DFT results

[hybrid DFT (HSE06)] (110)-oriented lead diselenide surface (#205), slab thickness = 7.6 Å: vacuum work function = 4.96 eV